Crystal  Space group  Case  Theory  Remark  Result
4H-silicon carbide  -  chlorine–titanium defect pair (ClC–TiSi), lowest-energy configuration for each charge state  r2SCAN  not checked against measurements  transition level above valence band (+3/+2) 1.36 eV; pressure coefficient of the transition level's height above the valence band (+3/+2) 4 meV/GPa; pressure coefficient of the transition level's depth below the conduction band (+3/+2) -1 meV/GPa
Si2N2O  Cmc21  P on Si's site next to P on Si's site, charge +1, spin 1/2, about C1 symmetry, nucleus: N with 1 P at 1.66 Å and 2 Si at 1.74 to 1.75 Å, 1.66 Å from the atom with the most spin  HSE06  this charge is never the stable one  isotropic ¹⁴N hyperfine coupling a 31.2 MHz; axial ¹⁴N hyperfine coupling b (A∥ = a + 2b) 5.97 MHz; quadrupole coupling eQVzz/h of ¹⁴N -2.80 MHz; field-gradient asymmetry η 0.63; net spin on the atom (in its Voronoi cell) 0.112 electrons; net s spin on the atom (in its PAW sphere) 0.011 electrons
gaseous SbF2Cl  -  name: chlorodifluoroantimony  binary-encounter-Bethe (BEB) theory on G0W0 levels//ωB97X-D3(BJ)  not checked against measurements  electron energy at the peak of the ionization cross section 84 eV
thermal-mode ALD Mo on Mo(110) (precursor: Mo(CO)₆, co-reactant: CH₃OH)  -  doses: 10 Pa for 2 s then 100 Pa for 10 s, with 5 s purges  a mean-field microkinetic model on RPBE//rev-vdW-DF2 (worse than guessing on published processes)  this model missed its lab check; the model has no sink for the precursor's carbon, so any that stays limits growth; saturation is unsure, as dense layers rebuild the surface; unlimited, CVD-like growth from an endless supply of gas, with solid C favoured  net Mo growth per cycle (100 °C) 280 atoms/nm²; net Mo growth per cycle (200 °C) 53000 atoms/nm²; net Mo growth per cycle (300 °C) 5700 atoms/nm²
amorphous InGaZnO_x (In/Ga/Zn molar ratio 3/2/1)  -  Zn atom (bonded to 5 O; 3.89 Å from the defect) at an O vacancy (charge 0; the missing O was bonded to 1 In, 1 Ga and 1 Zn; nearest metals Zn at 2.1 Å, In at 2.3 Å, Ga at 2.5 Å, Ga at 2.6 Å and Zn at 3.2 Å)  r2SCAN  not checked against measurements; a learned potential made the glass; with the core hole its sign may differ  initial-state Zn 1s binding-energy shift (relative to its element's mean in the defect-free film) -0.41 eV; initial-state Zn 1s binding-energy shift (relative to the same atom without the defect) -0.08 eV
2-electron reduction of aqueous [TeO₂F(OH)₃]²⁻, with uptake of 2 H⁺, to [TeO₂F(OH)]²⁻ and 2 H₂O  -  -  LC-ωPBE-D3(BJ)/SMD//B3LYP-D4 with no outer waters  the same calculation in ωB97M-V/SMD missed its lab check; the method's mean absolute error on like measurements is 0.44 V  standard reduction potential vs SHE 0.96 V
bare Al(111)  -  ordered monolayer of the thiol C11H25NS (R-SH → RS* + ½ H2, R = 11-aminoundecyl), 4.15 molecules per nm², 2 per cell  BEEF-vdW on rev-vdW-DF2 geometries  not checked against measurements; a thicker slab binds a little more weakly  reaction energy per molecule (from the uncoated surface and the gas, negative if favourable) -1.78 eV
*RhCl(PF₃)₂ → *Rh(PF₃)₂ + *Cl over Rh(100)  -  -  RPBE//rev-vdW-DF2  this method puts whole depositions too far uphill; a bond is so stretched that an adsorbate may be little more than its pieces; a ligand is bound by another atom than usual  reaction energy (each species adsorbed separately) 0.02 eV
amorphous In-Ga oxide (In:Ga = 1:5)  -  In atom (with a share of the trapped electrons; neighbours O at 2.16, 2.19, 2.48 and 2.56 Å; nearest metal Ga at 2.61 Å; 1.82 Å from the defect) at an O vacancy with one H 3.2 Å away (charge -1; as H on metal; the missing O was bonded to 3 Ga; the metals nearest to the vacant site are Ga at 1.6 Å, In at 1.8 Å, Ga at 2.1 Å, Ga at 3.1 Å and Ga at 3.4 Å)  r2SCAN  a learned potential made the glass; metals trap two of the electrons, and in HSE06 such forms are almost never as stable as charge +1  gain of s electrons in the atom's sphere (relative to the same atom without the defect) 0.25
indium interstitial close to the amorphous Al₂O₃/amorphous InGa₃Zn₂O₈ interface  -  on the amorphous InGa₃Zn₂O₈ side of interface 1 at 1.7 Å, 5 O neighbours in the +3 state and 3 O + 1 Zn in the +1 state  TASK  one site in one model; one charge is only metastable; the glass itself may hold the carrier; includes a wider rearrangement of the stack; not converged with the cell's size; the same calculation in HSE06 missed its lab check  transition level above valence band of amorphous InGa3Zn2O8 (+3/+2) 3.23 eV
α-cristobalite SiO₂(101) with 4.9 Q3 silanols (single Si-OH) per nm²  -  reaction O-SiH2I* + H2O → O-SiH2(OH)* + HI (co-reactant's ligand exchange; following O-H* + SiH2I2 → O-SiH2I* + HI; the grafted Si is bonded to one O of the surface), in-plane supercell area 1.63 nm²  transition-state theory on rev-vdW-DF2//r²SCAN+rVV10  r2SCAN+rVV10 missed its lab check on barriers  log10 of the rate of crossing the barrier in s⁻¹ (from the gas at 1 Torr, per free site, 100 °C) 1.2; log10 of the rate of crossing the barrier in s⁻¹ (from the gas at 1 Torr, per free site, 200 °C) 1.1; log10 of the rate of crossing the barrier in s⁻¹ (from the gas at 1 Torr, per free site, 300 °C) 1.1; log10 of the rate of crossing the barrier in s⁻¹ (from the gas at 1 Torr, per free site, 400 °C) 1.0; log10 of the rate constant of crossing the barrier in s⁻¹ (from the adsorbed state, 100 °C) 3.9; log10 of the rate constant of crossing the barrier in s⁻¹ (from the adsorbed state, 200 °C) 5.5
(0001) surface of β-Si₃N₄ with NH₂ and NH coverages of 6.0 and 6.0 nm⁻²  -  Si atom (in a molecule with no bond to the surface; bonded to 2 H and 2 N) of intact adsorbed SiH2(NEt2)2, surface coverage 0.67 nm⁻²  r²SCAN+rVV10  -  shortest bond length Si-H 1.49 Å; longest bond length Si-H 1.50 Å; shortest bond length Si-N 1.71 Å; longest bond length Si-N 1.72 Å; height above the adsorbate-free surface's top heavy atom 3.6 Å
2H-MoTe₂ (space group P63/mmc) with Sb replacing 2.08% of the Te atoms (5.4×10²⁰ cm⁻³)  -  layered bulk, periodic dopants (q = 0), undoped r2SCAN+rVV10 cell, w/o SOC  LAK on r²SCAN+rVV10 geometries  not checked against measurements  shift of the valence band edge on doping (aligned at the host's cores) 0.086 eV; spectral weight kept by the valence band edge 88 %; share of the valence band edge on Sb 5.6 %; shift of the conduction band edge on doping (aligned at the host's cores) 0.023 eV; spectral weight kept by the conduction band edge 99 %; share of the conduction band edge on Sb 0.4 %
interstitial H in amorphous In-Al-Zn oxide (In:Al:Zn = 3:1:2)  -  -  HSE06  a learned potential made the glass; not checked against measurements  standard deviation over sites of the lowest single-hop barrier (charge +1, the proton moves to another O) 0.32 eV
reaction Ru(CH2CHCHCH2)(PhEt)* → Ru(cyclo[C(CHCH3)CHCHCHCHCH])(CH2CHCHCH2)* + H* on Ru(0001) precovered with 5.0 O per nm²  -  1.59 nm² cell, PhEt: ethylbenzene  harmonic transition-state theory on optB88-vdW//rev-vdW-DF2  the same calculation in rev-vdW-DF2 missed its lab check on clean surfaces' barriers; a pose with a barely broken bond is lower; an adsorbed state may be short-lived; may be too fast, as any rise to the separated fragments isn't counted  log10 of the forward rate constant in s⁻¹ (200 °C) 9.4; log10 of the forward rate constant in s⁻¹ (300 °C) 10.1; log10 of the forward rate constant in s⁻¹ (400 °C) 10.6
amorphous InGaZnO_x (In/Ga/Zn molar ratio 1/2/1)  -  O atom (bonded to 1 Ga and 2 Zn; 2.95 Å from the defect) at interstitial H (charge -1; as a hydroxyl; nearest metals Zn at 2.3 Å, Zn at 2.4 Å, Zn at 2.6 Å, Ga at 2.8 Å and Ga at 3.5 Å)  LAK on r²SCAN geometries  such values missed their lab check; a learned potential made the glass; metals trap two of the electrons, and in HSE06 such forms are almost never as stable as charge +1; includes a lasting rearrangement of the glass; the sign means little, as η is near 1  quadrupole coupling C_Q of ¹⁷O 3.53 MHz
hydroxylated m-HfO₂(-111) surface with 2.3 nm⁻² terminal and 2.3 nm⁻² bridging OH  -  reaction O-H* + O-SiCl3* → (O)2SiCl2* + HCl (later ligand exchange; following O-H* + SiCl4 → O-SiCl3* + HCl; the grafted Si is bonded to two O of the surface), A_cell = 1.31 nm²  HSE06-D3(BJ)//r²SCAN+rVV10  r2SCAN+rVV10 missed its lab check on barriers; other bonds change too; the forward barrier counts from a state in which a bond has already changed; the path ends above the lowest product, and the step's own rise may be far lower; the saddle may be that of another motion  overall barrier (largest rise from any state to a later one, desorption included) 1.67 eV
unfunctionalized AlN(10-10)  -  ordered monolayer of the carboxylic acid C13H23F3O2 (R-COOH → RCOO* + H*, R = 12,12,12-trifluorododecyl, H* on a surface anion), coverage 3.24 molecules nm⁻², 1 per surface cell  rev-vdW-DF2  not checked against measurements  reaction energy per molecule (from the uncoated surface and the gas, negative if favourable) -5.49 eV; reaction energy per area (from the uncoated surface and the gas, negative if favourable) -17.8 eV/nm²
O vacancy with added 2 F near the interface of SiO2 on Si0.75Ge0.25(001) strained to Si  -  depth in a-SiO₂ = 1.8 Å, relative to interface 1  r2SCAN  one site in one model; shallow levels aren't counted; its depth differs with its charge  stable charge across the gap of Si0.75Ge0.25 0.00 e
In₂SSe (GaSe structure) bilayer, AbbA BccB, layers ordered Se-In-In-S then S-In-In-Se going up  -  anion positions in capital letters, lowest atomic plane first  optB86b-vdW  not checked against measurements  valence band maximum relative to the vacuum above -5.928 eV; conduction band minimum relative to the vacuum above -4.721 eV
gaseous InH3(py)  -  name: trihydrido(pyridine)indium  binary-encounter-Bethe (BEB) theory on G0W0 levels//ωB97X-D3(BJ)  not checked against measurements  electron energy at the peak of the ionization cross section 74 eV
aqueous cleavage of the Si-Si bond of Si(OH)3-SiH2PH2 (a cluster model of phosphorus-doped silicon) by HF  -  3 extra explicit H2O, [etchant] = 1 M, associative pathway  ωB97M-V/SMD//B3LYP-D4  this method missed its lab check  electronic energy of the product complex relative to the separated reactants -165.8 kJ/mol
zircon (ZrSiO₄)  -  fluorine–nitrogen defect pair (FO–NO), lowest-energy configuration for each charge state  r2SCAN  its two charges lie on unlike sites or axes; not checked against measurements  transition level above valence band (+1/0) 1.30 eV; pressure coefficient of the transition level's height above the valence band (+1/0) -4 meV/GPa; pressure coefficient of the transition level's depth below the conduction band (+1/0) 31 meV/GPa
initially bare Ir(100), after adsorbing 10.2 Cl per nm²  -  reaction HCl(g) → Cl(surface) + 1/2 H2(g), 1.18 nm² cell  r²SCAN+rVV10  this method missed its lab check  mean reaction energy (from zero up to this coverage) -0.97 eV